Task: estimate the r²SCAN+D3(BJ)-ATM result for Ga2SrS4 (No. 97).
Answer: effective mass of electrons 0.43 m_e